Computed values

According to r2SCAN+rVV10, a Cl atom (in CH3Cl3W; bonded to W; accepting an H bond from O; one of 3 alike) of the adsorbed product of the step O-WCl4* + AlMe3 → O-WMeCl3* + AlMe2Cl (earlier: WCl5 binds at O-H and loses Cl as HCl) on (101)-oriented α-cristobalite SiO2 with a single-silanol surface concentration of 4.9 × 10¹⁴ cm⁻² (θ = 0.61 nm⁻²) (remark: the product may have lower forms) has a bond distance R(Cl–W) of 2.36 Å, a H···A contact length of the accepted hydrogen bond (D = O) of 2.08 Å and a height h above the top non-H atom of the adsorbate-free slab of 1.7 Å. At the optB86b-vdW on r2SCAN geometries level, dissolved Cr in hexagonal TaSi2 [P6222, no. 180] (element-rich limits at μi = μi(pure element) or where a vacancy formation energy reaches zero, other compounds neglected) (remark: not checked against measurements; this route is in doubt) shows an activation energy for interstitial diffusion at equilibrium under Ta-rich conditions, referenced to the most stable site of 3.57 eV and an activation energy for interstitial diffusion at equilibrium under Si-rich conditions, referenced to the most stable site of 4.91 eV. At the HSE06 ΔSCF on r2SCAN+rVV10 geometries level, an N atom (in C4H12N2Si; bonded to 2 C and Si; accepting an H bond from N; one of 2 alike) of the adsorbed product of the step N-SiH(NMe2)2* + H → N-Si(NMe2)2* + H2 (earlier: SiH(NMe2)3 binds at N-H and loses NMe2 as HNMe2) on β-Si3N4 (0001) facet functionalized with NH2 at 6.0/nm² and NH at 6.0/nm² (θ = 0.67 nm⁻²) (remark: its lab check passed, but had no case like this; the product may have lower forms) shows a N 1s core ionization energy (relative to the vacuum level of the surface with no adsorbate, calibrated using one experimental peak) of 402.71 eV and a nitrogen 1s core-electron binding energy shift (ΔCEBE) from the same level in the substrate of 2.28 eV. According to r2SCAN molecular dynamics, one impact of a neutral 25 eV Ar atom on hydroxylated monoclinic HfO2(-111) with 2.3 terminal OH and 2.3 bridging OH per nm², after 3.1 exchanges per nm² of OH for Cl (normal incidence, impact parameters 0.33 Å to Hf (1.4 Å deep) and 1.66 Å to O (0.9 Å deep), slab at 0 K, depth measured from the topmost host atom, positive inward) (remark: one trajectory, not a mean) has an E_kin,slab(t = 1.2 fs) of 0.00 eV, an E_kin,slab(t = 7.1 fs) of 0.00 eV, an E_kin,slab(t = 13 fs) of 0.00 eV, an E_kin,slab(t = 18.9 fs) of 0.01 eV, an E_kin,slab(t = 24.9 fs) of 0.20 eV and an E_kin,slab(t = 30.1 fs) of 2.92 eV. At the RPBE//rev-vdW-DF2 level, adsorbed Al(CH2CHCH2)(C2H5)2 on Al-terminated Ni2Al3(10-11) (remark: the same calculation in rev-vdW-DF2 missed its lab check on binding energies) shows a harmonic Gibbs free energy of adsorption at 10 Pa and 200 °C of 0.45 eV, a harmonic Gibbs free energy of adsorption at 10 Pa and 300 °C of 0.75 eV and a harmonic Gibbs free energy of adsorption at 10 Pa and 400 °C of 1.05 eV. According to HSE06 ΔSCF on r2SCAN+rVV10 geometries, a surface Si atom (bonded to 3 Si, and to O of the adsorbate; 2.0 Å below the adsorbate-free surface's top heavy atom) beside reacted N2O (turned into CH3N2O (with CH3 from the slab, on Si)) on Si(111) with CH3 chemisorbed on all top-layer Si atoms, one per atom (θ = 0.87 nm⁻²) (remark: other products may be lower) has a Si 2p3/2 core ionization energy (relative to the vacuum level of the surface with no adsorbate, calibrated using one experimental peak) of 104.05 eV and a silicon 2p3/2 core-electron binding energy shift (ΔCEBE) from the same level in the substrate of 0.91 eV. According to DD-r2SCAN, Mg_Cu in cubic Cu2O [Pn-3m, no. 224] (total magnetization (μB): 1 for q = 0, 0 for q = -1, metastable minimum for q = 0) (remark: such values missed their lab check) has a Franck–Condon shift dFC in charge state 0, from the geometry of charge state -1 of 0.19 eV, an electron–phonon coupling strength (Huang–Rhys factor) in charge state 0, from the geometry of charge state -1 of 18, an accepting-mode phonon energy ħΩ for charge state 0, along the 0/-1 configuration coordinate of 9 meV, a Franck–Condon shift dFC in charge state -1, from the geometry of charge state 0 of 0.18 eV, an electron–phonon coupling strength (Huang–Rhys factor) in charge state -1, from the geometry of charge state 0 of 16 and an accepting-mode phonon energy ħΩ for charge state -1, along the 0/-1 configuration coordinate of 9 meV. At the rev-vdW-DF2 level, the band of the in-plane vibration of H bonded to three Ru (mixed with the up-and-down vibration of H bonded to three Ru; the higher in wavenumber of 2 such; one mode per cell) at the reacting site before the step SiH3* → SiH2* + H* (earlier: SiH4 dissociates at its bond to H) on bare Ru(0001) (1.0 nm² cell) (remark: not checked against measurements; other bonds also changed, which the equation doesn't show) shows an IR intensity per cell from the dynamic dipole normal to the surface of 0.5 km/mol. At the DFT (r2SCAN) level, tetragonal TaAl3 [I4/mmm, no. 139] (D0₂₂ structure, uniaxial strain normal to (001), lateral dimensions fixed) shows an energy relative to the unstrained structure at 1.2% tensile strain of 2.1 meV atom⁻¹, an energy relative to the unstrained structure at 3% tensile strain of 12.6 meV atom⁻¹, an energy relative to the unstrained structure at 6% tensile strain of 47.7 meV atom⁻¹, an energy relative to the unstrained structure at 9% tensile strain of 101.3 meV atom⁻¹, an energy relative to the unstrained structure at 12% tensile strain of 169.7 meV atom⁻¹ and an energy relative to the unstrained structure at 15% tensile strain of 249.2 meV atom⁻¹. At the rev-vdW-DF2//r2SCAN+rVV10 level, the reaction O-Zr(C5H5)(NMe2)2* + H2O → O-Zr(C5H5)(NMe2)(OH)* + HNMe2 (co-reactant's ligand exchange; following O-H* + ZrCp(NMe2)3 → O-Zr(C5H5)(NMe2)2* + HNMe2; the grafted Zr is bonded to two O and one OH of the surface) on hydroxylated m-ZrO2(001) with 7.5 bridging OH per nm² (1.07 nm² supercell) (remark: r2SCAN+rVV10 missed its lab check on barriers; a higher saddle may lie on the way; the barrier may be largely the molecule's release from another site) shows an activation energy from the adsorbed state of 0.82 eV, a ΔETS (vs. separated reactants) of 0.00 eV and a reverse barrier from the adsorbed products of 1.16 eV. At the r2SCAN+rVV10 level, the band of the bend of CH bonded to two C and Ru (the 4th highest in wavenumber of 5 such; 2 modes per cell) at the reacting site after the step O-H* + Ru(EtCp)2 → O-Ru(EtCp)* + EtCpH on hydroxylated α-Al2O3(0001), with 15.3 bridging OH per nm² (1.4 nm² cell) (remark: not checked against measurements; the product may have lower forms) shows an IR intensity per cell from the dynamic dipole normal to the surface of 21 km/mol. According to DD-PBE0 on HSE06 geometries, S_O in ordered Hf0.5Zr0.5O2 [Pc, no. 7] (polar orthorhombic phase, Hf and Zr in alternate (001) planes, charge +3, spin 1/2, on the O site with 2 Hf and 1 Zr at a mean 2.11 Å, about C1 symmetry, nucleus: S with 1 O at 1.64 Å, 1 Zr at 2.46 Å and 3 Hf at 2.51 to 3.03 Å, part of the defect and with the most spin) (remark: this charge is never the stable one; the isotropic part lacks core polarization) has a ³³S hfcc a_iso of 111 MHz and an anisotropic ³³S hyperfine parameter b (A∥ = a + 2b) of 47.1 MHz. According to rev-vdW-DF2, an ordered monolayer of the carboxylic acid C3H6O2 (R-COOH → RCOO* + ½ H2, R = ethyl) on adsorbate-free Ni(111) surface (packing density 5.5 molecules/nm², 2 per supercell) (remark: this kind of calculation missed its lab check) has a monolayer thickness d between the uppermost atoms of the uncoated substrate and of the molecules, neglecting H of 4.7 Å. At the harmonic transition-state theory on RPBE//rev-vdW-DF2 level, the reaction SiCH3* → CH3* + Si* on Si-terminated NiSi2(111) precovered with 5.2 CH3 per nm² (surface cell area 1.15 nm²) shows a log10 k_fwd (s⁻¹) at 200 °C of 0.9, a log10 k_fwd (s⁻¹) at 300 °C of 3.0, a log10 k_fwd (s⁻¹) at 400 °C of 4.5 and a log10(k_rev/s⁻¹) at 300 °C, per site at unit coverages of 3.2. At the HSE06 on r2SCAN geometries level, an O vacancy holding one H (charge 0; as H on metal; the missing O was bonded to 3 Ga; nearest metals Ga at 2.1 Å, Ga at 2.3 Å, Ga at 2.5 Å, Ga at 3.2 Å and In at 3.4 Å) in a-In-Ga-O (cation ratio In:Ga = 1:5) (remark: not checked against measurements; a learned potential made the glass; this form is never the stable one in HSE06) shows a second-moment width √M2 of the full In, Ga and H ESR hyperfine envelope of 110.6 mT, an rms width of the whole ESR spectrum from In, Ga and H hyperfine coupling with the dominant nucleus omitted of 12.7 mT and a spin PR (fraction of the ~180-atom supercell) of 0.028. At the HSE06 on r2SCAN geometries level, an O atom (bonded to 2 Ga and 2 Zn; 2.29 Å from the defect) at an O vacancy (charge +2; the missing O was bonded to 2 Ga and 2 Zn; nearest metals Ga at 2.1 Å, Zn at 2.2 Å, Zn at 2.4 Å, Ga at 2.4 Å and Zn at 3.2 Å) in amorphous In-Ga-Zn oxide (In:Ga:Zn = 2:1:3) (remark: such values missed their lab check; a learned potential made the glass) shows a NQCC C_Q for ¹⁷O of -3.43 MHz. According to DFT (r2SCAN), Ni migration by the interstitial mechanism in anatase TiO2 [I41/amd] (path: the lowest for long-range travel, charge +2) (remark: a rival form or path lies close; not checked against measurements) has a ΔVm (> 0 if the migration barrier rises under compression) of 1.6 Å3. According to RPBE//rev-vdW-DF2, Hf(NH)F(ads) → Hf(NH)(ads) + F(ads) on HfN(100) with mixed Hf/N termination has a transition-state energy relative to the adsorbed reactant of 1.43 eV. According to hybrid DFT (HSE06), a vacancy on an O site near the interface of SiO2 with polar-face 4H-SiC (structure model 3) (1.1 Å inside the amorphous SiO2 layer from interface 1, which it forms with the Si face ((0001)) of 4H-SiC, at a site with 2 bonds to Si) (remark: one site in one model; shallow levels aren't counted) has a favored charge state with the Fermi energy at the 4H-SiC VBM of 2 e and an equilibrium charge state at EF = EC in 4H-SiC of 0.00 e. At the LAK on r2SCAN geometries level, an In atom (bonded to 6 O; to 5 O without the defect; 2.84 Å from the defect) at interstitial H (charge -1; as a hydroxyl; nearest metals Ga at 2.3 Å, In at 2.5 Å, In at 2.5 Å, In at 2.8 Å and Ga at 3.1 Å) in amorphous In-Ga oxide (In:Ga = 1:2) (remark: such values missed their lab check, which had only other elements; a learned potential made the glass; metals trap two of the electrons, and in HSE06 such forms are almost never as stable as charge +1; includes a lasting rearrangement of the glass) shows a QCC C_Q for In-115 of 68 MHz. At the binary-encounter-Bethe (BEB) theory on G0W0 levels//ωB97X-D3(BJ) level, gaseous AlCl2(PH3) (name: dichloro(phosphine)aluminium) (remark: not checked against measurements) shows an electron-impact ionisation rate coefficient for Maxwellian electrons at kT = 2 eV of 7.3e-16 m³/s, an electron-impact ionisation rate coefficient for Maxwellian electrons at kT = 3 eV of 4.8e-15 m³/s, an electron-impact ionisation rate coefficient for Maxwellian electrons at kT = 5 eV of 2.7e-14 m³/s and an electron-impact ionisation rate coefficient for Maxwellian electrons at kT = 10 eV of 1.2e-13 m³/s. At the ωB97M-V/SMD//B3LYP-D4 with no outer waters level, [WO(C4H4O6)(OH)(H2O)] (solvent: water) (distorted square pyramidal, doublet, ligand bound by 1 alcohol O and 1 carboxyl O, protonated at alcohol O and carboxyl O; ligand, in any protonation state: L-tartrate) shows an IAO-derived charge on the tungsten atom of 1.95 e, a q(L-tart), IAO of -1.08 e, an IAO-derived charge on the oxo (=O) ligand of -0.68 e, a net IAO charge on the coordinated water molecule of 0.25 e, an IAO partial charge of the OH ligand of -0.44 e and a maximum hydrogen IAO charge of 0.461 e. According to r2SCAN ΔSCF on r2SCAN+rVV10 geometries, a C atom (bonded to 3 C and O) of intact adsorbed tBuOH on bare Mo(110) slab (θ = 0.89 nm⁻²) (remark: its lab check passed, but had no case like this) has a C 1s core-level binding energy (CLBE, Fermi-level reference, aligned to one measured peak) of 287.13 eV. At the RPBE level, Cl diffusion along the coincidence interface of Cu(111) with Ta-terminated trigonal Ta2N(0001) (matched at 13:9 surface cells, rotated by 13.9°, Ta2N strained by -1.2% and -1.2%) (remark: the same calculation in r2SCAN missed its lab check; an idealized interface) shows an Em of the Cl–vacancy complex on Cu sites, ∥ [-101] of 1.44 eV and an Em of the Cl–vacancy complex on Cu sites, ∥ [1-21] of 1.44 eV. At the DFT (r2SCAN) level, a free-standing 1.3 nm thick (0001) film of hexagonal TaN [P-6m2, no. 187] (9 atomic layers, Ta-terminated on both sides, ordered O adlayer of 6.7 atoms/nm² on the top surface, T = 300 K, transport along [11-20], projected onto atomic spheres) (remark: a slightly lower magnetic state may exist) shows a G_ads/G_total (ballistic, adsorbed O) of 2.7 %, a layer-resolved ballistic conductance fraction (layer 1 from the top, Ta plane) of 33.2 %, a layer-resolved ballistic conductance fraction (layer 2 from the top, N plane) of 1.1 %, a layer-resolved ballistic conductance fraction (layer 3 from the top, Ta plane) of 3.5 %, a layer-resolved ballistic conductance fraction (layer 4 from the top, N plane) of 0.5 % and a layer-resolved ballistic conductance fraction (layer 5 from the top, Ta plane) of 2.8 %. According to HSE06 on r2SCAN geometries, a Zn atom (bonded to 3 O at 1.88 to 1.92 Å) in amorphous In-Zn oxide (In:Zn = 1:3) (defect-free, quenched sample 6) (remark: such values missed their lab check; a learned potential made the glass) has a ⁶⁷Zn quadrupolar coupling constant C_Q of 55.8 MHz. At the optB88-vdW//rev-vdW-DF2 level, Al(CH3)3* → Al(CH3)2* + CH3* on Al/Ni-terminated NiAl(110) with 22.4 Ni/nm² preadsorbed (surface cell area 0.94 nm²) (remark: this method puts whole depositions too far uphill; the surface itself rearranges; the program warned about an electronic state; the layer rearranges into a higher form than its reference, and a lower one may exist; an adsorbed state may be short-lived; the layer rearranges into a lower form than its reference) shows an energy of reaction with all species adsorbed separately of -0.14 eV. According to harmonic transition-state theory on rev-vdW-DF2, splitting of CCHCHCHCCHCHC* into co-products CHCHCCHCHC* and CHC* on the (111) face of platinum (remark: this method missed its lab check on barriers) has a log10 k_fwd (s⁻¹) at 200 °C of 0.1, a log10 k_fwd (s⁻¹) at 300 °C of 2.5, a log10 k_fwd (s⁻¹) at 400 °C of 4.1 and a log10(k_rev/s⁻¹) at 300 °C, per site at unit coverages of 7.0. According to PBE0-D3(BJ)//ωB97X-D3(BJ), gaseous MnCp(CO)(SMe2)⁺ (sextet, cation of: carbonyl(cyclopentadienyl)(dimethyl sulfide)manganese) (remark: a ground state's spin is unsure) has a change in electronic energy from sextet to quartet of 0.09 eV. At the LAK on r2SCAN geometries level, an H atom (neighbours Zn at 1.73 Å (which has 4 O), In at 1.83 Å (4 O); nearest O at 2.24 and 2.63 Å) at an O vacancy with one H 2.6 Å away (charge 0; as H on metal; the missing O was bonded to 3 In and 1 Zn; the metals nearest to the vacant site are In at 1.8 Å, Zn at 1.9 Å, In at 2.2 Å, In at 2.7 Å and In at 3.4 Å) in amorphous In-Zn oxide (In:Zn = 2:1) (remark: a learned potential made the glass; the structure isn't a minimum in HSE06; it may ionize in a larger cell; this form is never the stable one in HSE06) shows a s-orbital spin population in the atom's PAW sphere of 0.011 electrons. According to DFT (r2SCAN), a free-standing 1.66 nm diameter [10-10] nanowire of MoP [P-6m2] (84 atoms per repeat, as Mo42P42, 300 K, current along the wire) (remark: not checked against measurements; magnetic here, unlike the bulk, perhaps spuriously; functionals differ widely on its moments) has a ballistic conductance Gb of 4.03 G₀, a conductance per unit cross-section in the ballistic limit of 0.145 ×10¹⁵ S/m², a ballistic conductance per area normalized to the bulk value of 0.244, a relative conductivity σ/σ_bulk (constant-τ approximation, same τ for both) of 0.0357 and a percentage of ballistic conductance carried by majority-spin electrons of 52 %. At the ωB97M-V//r2SCAN+rVV10 level, the reaction In(OCH3)* + F* + CH3OH(g) → In(OCH3)2* + HF(g) at a top In atom (originally bonded to 3 O and 3 F) on fluorine-terminated bixbyite-type In2O3(111) with a F surface density of 3.4 nm⁻² (1.78 nm² surface cell) (remark: not checked against measurements) shows a reaction energy ΔE for taking up the ligand of 0.11 eV.